First-principles data

[hybrid DFT (HSE06)] MgYCu intermetallic in No. 189: computed band gap = 0.00 eV
[SOGGA11-X] Ba2HfSe4 in P21/m: computed band gap = 4.71 eV
[r2SCAN+D3(BJ)+SOC] Ti₂Au₂AlIn intermetallic in No. 38: computed band gap = 0.00 eV
[r2SCAN+SOC] yttrium fluoride (YF₃) in No. 165: computed band gap = 8.44 eV
[r2SCAN+D3(BJ)] HfTiSSe₃ in No. 12, isolated sheet, number of layers: 1: computed band gap = 0.21 eV
[hybrid DFT (HSE06)] Ti₂PdCu₂ intermetallic in No. 129: computed band gap = 0.00 eV
[HSE12s] Ca3Pd2Sn3 in C2/m, (010) surface, 11.5 Å film: computed band gap = 0.00 eV
[DFT (LDA)] YScAsTe in No. 160: computed band gap = 0.00 eV
[DFT (PBEsol)] NbPt₂Pd₆ intermetallic in No. 12, (001) slab, 11.8 Å thin film: computed band gap = 0.00 eV
[DFT (r2SCAN)] MgRh2In in Fm-3m: computed band gap = 0.00 eV
[HSEsol] AuAgSn2 in P21/m: computed band gap = 0.00 eV
[HSEsol] NiTi intermetallic in No. 62, (010) slab, 8.1 Å thin film: computed band gap = 0.00 eV [experiment: bulk NiTi (austenite, Pm-3m): band gap = 0 eV (metallic, no gap)]
[AM05] ZrNi₃Zn₂ intermetallic in No. 164, (101̄0) slab, 3.6 Å thin film: computed band gap = 0.00 eV
[DFT (PBEsol)] rhombohedral NdOF in R-3m, (0001) surface, 6.5 Å film: computed band gap = 0.36 eV
[hybrid DFT (HSE06)] titanium gallium germanide (Ti₂GaGe₃) in No. 38: computed band gap = 0.00 eV
[hybrid DFT (HSE06)] LaFe2AlO6 in Imm2, (100) surface, 8.4 Å film: computed band gap = 2.10 eV